homogeneous gas-phase protolytic reaction between In(CH3)3 and HCOOH producing In(HCOO)(CH3)2 and CH4
functional: transition-state theory with Eckart tunneling on r2SCAN-D4//ωB97X-D3(BJ)
remark: the same calculation in ωB97M-V missed its lab check on rates; overstated, as the saddle lies below the reactants
log10 k_HPL at 100 °C (k in cm³/molecule/s): -9.5
log10 k_HPL at 200 °C (k in cm³/molecule/s): -10.2
log10 k_HPL at 300 °C (k in cm³/molecule/s): -10.9
log10 k_HPL at 400 °C (k in cm³/molecule/s): -11.4

homogeneous gas-phase protolytic reaction between SiCl(CH3)3 and CH3OH producing SiCl(CH3)2(OCH3) and CH4
functional: transition-state theory with Eckart tunneling on CCSD(T)//ωB97X-D3(BJ)
remark: the same calculation in ωB97M-V missed its lab check on rates
log10 k_HPL at 100 °C (k in cm³/molecule/s): -37.0
log10 k_HPL at 200 °C (k in cm³/molecule/s): -32.3
log10 k_HPL at 300 °C (k in cm³/molecule/s): -29.2
log10 k_HPL at 400 °C (k in cm³/molecule/s): -26.9